Computed values

formula & symmetry & theory & calculated minimum direct energy gap [eV] \\
\hline
LuGeNO2 & Imma & DD-r²SCANH & 3.244 \\